First-principles data

r2SCAN+rVV10 predicts that interstitial Si in As2Se3 (C2/m) has a nearest-neighbor Si-Se distance (charge state +4) of 2.27 Å, a nearest-neighbor Si-Se distance (charge state +2) of 2.22 Å, a nearest-neighbor Si-Se distance (charge state +1) of 2.24 Å and a nearest-neighbor Si-Se distance (charge state 0) of 2.25 Å.

hybrid DFT (HSE06) predicts that interstitial Si in cristobalite-like GeSe2 (I-42d) (remark: this charge state isn't settled) has a nearest-neighbor Si-Se distance (charge state +4) of 2.35 Å, a nearest-neighbor Si-Se distance (charge state +2) of 2.56 Å, a nearest-neighbor Si-Se distance (charge state +1) of 2.23 Å, a nearest-neighbor Si-Se distance (charge state 0) of 2.24 Å, a nearest-neighbor Si-Se distance (charge state -1) of 2.24 Å and a nearest-neighbor Si-Se distance (charge state -2) of 2.21 Å.

hybrid DFT (HSE06) predicts that Si replacing Sb (Si<sub>Sb</sub>) in orthorhombic Sb<sub>2</sub>Se<sub>3</sub> (No. 62) (on the 4c site with 5 Se neighbours at a mean 2.84 Å) has a nearest-neighbor Si-Se distance (charge state +1) of 2.24 Å, a magnitude of the Si displacement from its lattice site for defect charge +1 of 1.01 Å, a nearest-neighbor Si-Se distance (charge state -1) of 2.41 Å and a magnitude of the Si displacement from its lattice site for defect charge -1 of 0.10 Å.

DD-RSH-CAM gives a Si interstitial (Si<sub>i</sub>) in gamma-InSe (No. 160) a nearest-neighbor Si-Se distance (charge state +2) of 2.72 Å and a nearest-neighbor Si-Se distance (charge state 0) of 2.38 Å.

r2SCAN+rVV10 predicts that a Si interstitial (Si<sub>i</sub>) in wurtzite CdSe has a nearest-neighbor Si-Se distance (charge state +2) of 2.56 Å and a nearest-neighbor Si-Se distance (charge state 0) of 2.38 Å.